First-principles data

## Mo$_2$Co$_4$PtGeSi$_4$ in #107
MS1 results
remark: doubtful: it includes the strain energy of another functional's geometry
formation energy: -0.2 eV per atom

## rhodium gallium carbide Rh$_3$GaC in #221
SOGGA results
bulk modulus: 258 GPa

## Rh4Ni3 in Cm, at 7.5 GPa
DFT (r2SCAN) results
maximum distance from Ni to its first-shell neighbors: 2.669 Å
volume change: -2.908 %

## PbCu4SiS4Se2 in Cm, monoclinic
PET-MAD-S 1.6 (machine-learned potential) results
lowest zone-centre optic mode frequency (negative when imaginary): 43.36 cm⁻¹

## TaV2Ni6Zn3 in Cmmm
DFT (PBEsol) results
bulk modulus: 196 GPa

## Cd3Zn2Se2Te3 in Imm2
DFT (r2SCAN) results
orientationally averaged effective hole mass (harmonic average): 0.237 mₑ

## Ge$_2$Te$_5$ in #12
hybrid DFT (HSE06) results
calculated min. direct gap: 0.711 eV

## intermetallic CoPt$_3$Ti$_3$Al in #21
PBEsol+DMFT results
largest screened d-shell local moment in the paramagnetic phase: 0.197 μ_B
largest instantaneous d-shell magnetic moment: 1.611 μ_B
quasiparticle mass enhancement 1/Z: 1.209

## zinc gallium aluminum sulfide ZnGaAlS$_4$ in #82, under biaxial strain of +1.2% in the (001) plane
MACE-MPA-0 (machine-learned potential) results
strain energy: 1.046 meV atom⁻¹
average in-plane stress (tensile positive): 0.645 GPa

## Ru2Co2Ni3 in Cmmm
PBEsol+DMFT results
largest screened d-shell local moment in the paramagnetic phase: 0.959 μ_B
largest instantaneous d-shell magnetic moment: 1.665 μ_B
quasiparticle mass enhancement 1/Z: 2.151

## niobium molybdenum sulfide NbMoS$_4$, 2D sheet, +2% in-plane biaxial strain
DFT-LDA results
density of states within about 0.2 eV of the Fermi energy: 0.472 states/eV per atom

## Zn$_3$Hg$_2$S$_4$Te in #44, +1.6% (001) biaxial strain, out-of-plane dimension fixed
hybrid DFT (HSE06) results
calculated min. direct gap: 0.810 eV

## Al$_3$B$_3$N$_4$As$_2$ in #156
rev-vdW-DF2 results
atomic volume: 11 Å³/atom

## ordered Ta$_{0.5}$Nb$_{0.5}$W$_3$ in #65
PBEsol+DMFT results
largest screened d-shell local moment in the paramagnetic phase: 0.052 μ_B
largest instantaneous d-shell magnetic moment: 1.692 μ_B
quasiparticle mass enhancement 1/Z: 1.007

## MgCN$_2$ in #166, under biaxial strain of -1% in the (11$\bar{2}$0) plane
DFT (r2SCAN) results
atomic volume: 11 Å³/atom

## In$_3$PAs$_2$ in #6, Pm ordering, 50% unlike pairs
PET-OMat-S (machine-learned potential) results
atomic volume: 29 Å³/atom

## CaFeOS in #4, using the CaFeOSe cell parameters
DFT (r2SCAN) results
magnetic moment per atom: 0.0 μ_B/atom

## SiSe$_2$ in #164, under biaxial strain of +1.5% in the (0001) plane
rVV10 results
remark: doubtful: the gap is so narrow that the bands may be inverted
orientationally averaged effective hole mass (harmonic average): 0.793 mₑ

## intermetallic Au$_5$Al$_2$ in #15
DFT (r2SCAN) results
density: 14.56 g cm⁻³
average nearest-neighbor distance ⟨d$_{NN}$⟩: 2.640 Å
lattice parameter along the a axis: 12.59 Å
b-axis length: 5.156 Å
c: 7.318 Å
angle β between the conventional lattice vectors a and c: 93.84 °
experimental value: Au5Al2 (orthorhombic): density 14.9 g/cm³

## NiTiO3 in R32, R32 order with 75% unlike pairs
PBEsol+DMFT results
largest screened d-shell local moment in the paramagnetic phase: 1.851 μ_B
largest instantaneous d-shell magnetic moment: 1.894 μ_B

## thallium silver selenide TlAgSe in #129
r2SCAN+rVV10 results
orientationally averaged effective hole mass (harmonic average): 0.557 mₑ
c$_{11}$: 53.21 GPa
c$_{12}$: 24.50 GPa
c$_{13}$: 35.33 GPa
c$_{33}$: 43.39 GPa

## cadmium manganese germanide CdMnGe in #129, using the CdMnSi cell parameters
DFT (r2SCAN) results
density of states within about 0.4 eV of the Fermi energy: 0.573 states/eV per atom

## lutetium copper phosphide LuCuP$_2$ in #129
SevenNet-0 (machine-learned potential) results
lowest zone-centre optic mode frequency (negative when imaginary): -149.2 cm⁻¹

## LiAg2Cl3 in Cmmm
DFT (PBEsol) results
remark: doubtful: it relaxed to a cell whose proportions differ from the given one's by over 8%
speed of sound (longitudinal, polycrystalline): 3.693 km s⁻¹
polycrystalline transverse sound velocity: 1.513 km s⁻¹
Θ$_D$ (elastic): 189.7 K

## Nb3Si2 in P4/mbm, -3% biaxial strain in the (110) plane
DFT-LDA results
density of states within about 0.2 eV of the Fermi energy: 0.712 states/eV per atom

## Hf4Sb2AsP in P-3m1
DFT (r2SCAN) results
formation energy: -1.0 eV per atom

## ordered Ta$_{0.75}$Nb$_{0.25}$Ru in #139, +1.6% axial strain along [110] at fixed cross-section
vdW-DF3-opt2 results
density of states within about 0.2 eV of the Fermi energy: 0.871 states/eV per atom

## 2H beta-CuCNS
DFT (PBEsol) results
median of the energy distribution of optical transitions: 4.995 eV

## Nb4GeC3 in P63/mmc
PET-OMAD-S (machine-learned potential) results
c$_{44}$: 155.2 GPa
VRH Poisson's ratio: 0.268
speed of sound (longitudinal, polycrystalline): 6.749 km s⁻¹
polycrystalline transverse sound velocity: 3.798 km s⁻¹
Θ$_D$ (elastic): 541.6 K

## intermetallic WRh$_2$Al in #123, under biaxial strain of +1% in the (100) plane
DFT (r2SCAN) results
c: 7.045 Å
density: 12.28 g cm⁻³
average nearest-neighbor distance ⟨d$_{NN}$⟩: 2.623 Å
distance from tungsten to the closest atom in its first coordination shell: 2.754 Å
maximum distance from W to its first-shell neighbors: 2.850 Å
ε$_{zz}$ (z normal to the (100) plane): -0.573 %

## BiOI, 2D sheet, +2.25% in-plane biaxial strain
HSE06@PBE results
valence band maximum below the vacuum level: 7.0 eV

## Zr2Ti2Si3GeTe4 in C2
PET-MAD-S 1.6 (machine-learned potential) results
remark: doubtful: it relaxed to a cell whose proportions differ from the given one's by over 8%
bulk modulus: 44 GPa